Computed values

PBE run on ordered Al0.5Ga0.5F3 (R-3), neutral F self-interstitial, 32-atom supercell, referenced to the pure elements finished: energy of formation = 1.59 eV
HSE06 run on Li6Hf2O7 (C2/c), vanadium dopant on a Hf site, 1/4 substitution finished: calculated electronic gap between occupied and empty levels = 3.036 eV, M_tot per cell = 1 μB, maximum site-projected spin moment = 0.975 μB